HSE predicts that vanadium substituting for Al in Ga7AlAs8 (space group F-43m) (chemically ordered alloy, elemental reservoirs (Δμi = 0 for all species)) (remark: a hybrid suits this metal reservoir poorly; not checked against measurements) has a formation energy with Fermi level in mid gap of 0.61 eV, a most stable charge with Fermi level in mid gap of 0.00 e, a formation energy with Fermi level at valence band top (charge 0) of 0.61 eV and a formation energy with Fermi level at valence band top (charge -1) of 1.94 eV. r²SCAN+rVV10 with HSE06 band edges gives Pd on Cd's site in zinc-blende CdTe (space group F-43m) (with the pure elements as reservoirs) (remark: not checked against measurements) a formation energy with Fermi level in mid gap of 1.96 eV and a most stable charge with Fermi level in mid gap of 0.00 e. rev-vdW-DF2 with HSE06 band edges predicts that a Br_O center in Pb2ZrTiO6 (space group R3m) (Wyckoff 9b, coordination shell 1 × Ti and 1 × Zr, mean distance 2.05 Å, reservoirs at μ = μ(pure element)) (remark: not converged with the cell's size; not checked against measurements) has a formation energy with Fermi level in mid gap of 3.67 eV and a most stable charge with Fermi level in mid gap of 1 e. r²SCAN+rVV10 with HSE06 band edges predicts that interstitial Mn in 3R-MoS2 (space group R3m) (with the pure elements as reservoirs) (remark: a lower state may be missing; not checked against measurements) has a formation energy with Fermi level in mid gap of 0.59 eV and a most stable charge with Fermi level in mid gap of 2 e. rev-vdW-DF2 with HSE06 band edges gives a W_i center in Bi3SbTe6 (space group R-3m) (chemically ordered alloy, elemental reservoirs (Δμi = 0 for all species)) (remark: a lower state may be missing; not checked against measurements) a formation energy with Fermi level in mid gap of 3.02 eV and a most stable charge with Fermi level in mid gap of 2 e. r²SCAN with HSE06 band edges gives a Gd_Cd center in zinc-blende CdS (using elemental reference phases for the atomic chemical potentials) (remark: the guest's 4f shell is frozen; not checked against measurements) a formation energy with Fermi level in mid gap of -3.36 eV and a most stable charge with Fermi level in mid gap of 1 e. rev-vdW-DF2 with HSE06 band edges gives a Si_Sb center in stibnite Sb2S3 (space group Pnma) (4c site, 5 sulfur neighbours, average distance 2.70 Å, chemical potentials fixed at the pure-element values) (remark: not checked against measurements) a formation energy with Fermi level in mid gap of -0.01 eV and a most stable charge with Fermi level in mid gap of 1 e. r²SCAN with HSE06 band edges gives a Ga_Al center in rhombohedral LaAlO3 (using elemental reference phases for the atomic chemical potentials) (remark: not checked against measurements) a formation energy with Fermi level in mid gap of 3.37 eV and a most stable charge with Fermi level in mid gap of 0.00 e. r²SCAN+rVV10 with HSE06 band edges predicts that a Sb_Se center in clausthalite (PbSe) (using elemental reference phases for the atomic chemical potentials) (remark: not checked against measurements) has a formation energy with Fermi level in mid gap of 1.71 eV and a most stable charge with Fermi level in mid gap of -1 e. HSE gives interstitial Pd in rhombohedral Bi2Te3 (space group R-3m) (with the pure elements as reservoirs) (remark: a lower state may be missing; a hybrid suits this metal reservoir poorly; not checked against measurements) a formation energy with Fermi level in mid gap of -0.15 eV, a most stable charge with Fermi level in mid gap of 0.00 e and a formation energy with Fermi level at valence band top (charge 0) of -0.15 eV. r²SCAN+rVV10 with HSE06 band edges gives Se on Sb's site in Al4Sb3As (space group P-43m) (an ordered alloy, with the pure elements as reservoirs) (remark: not checked against measurements) a formation energy with Fermi level in mid gap of -0.79 eV and a most stable charge with Fermi level in mid gap of 1 e. HSE gives Ir on Cd's site in Mg3CdTe4 (space group P-43m) (an ordered alloy, with the pure elements as reservoirs) (remark: a hybrid suits this metal reservoir poorly; not checked against measurements) a formation energy with Fermi level in mid gap of 2.98 eV, a most stable charge with Fermi level in mid gap of 0.00 e, a formation energy with Fermi level at valence band top (charge +2) of 2.19 eV, a formation energy with Fermi level at valence band top (charge +1) of 2.33 eV, a formation energy with Fermi level at valence band top (charge 0) of 2.98 eV and a formation energy with Fermi level at valence band top (charge -1) of 5.03 eV. rev-vdW-DF2 with HSE06 band edges predicts that C on Cu's site in Cu2O (space group Pn-3m) (with the pure elements as reservoirs) (remark: not checked against measurements) has a formation energy with Fermi level in mid gap of 2.56 eV and a most stable charge with Fermi level in mid gap of -1 e. r²SCAN with HSE06 band edges predicts that a Co_i center in B-Ta2O5 (using elemental reference phases for the atomic chemical potentials) (remark: a lower state may be missing; not checked against measurements) has a formation energy with Fermi level in mid gap of -0.82 eV and a most stable charge with Fermi level in mid gap of 2 e. rev-vdW-DF2 with HSE06 band edges predicts that an I_Se center in Ge4SeS3 (space group P-1) (chemically ordered alloy, elemental reservoirs (Δμi = 0 for all species)) (remark: not checked against measurements) has a formation energy with Fermi level in mid gap of 0.94 eV and a most stable charge with Fermi level in mid gap of 1 e. rev-vdW-DF2 with HSE06 band edges gives Ru on Dy's site in Dy2O3 (space group Ia-3) (on the 8a site with 6 O neighbours at a mean 2.28 Å, with the pure elements as reservoirs) (remark: the guest's 4f shell is frozen; not checked against measurements) a formation energy with Fermi level in mid gap of 7.98 eV and a most stable charge with Fermi level in mid gap of 1 e.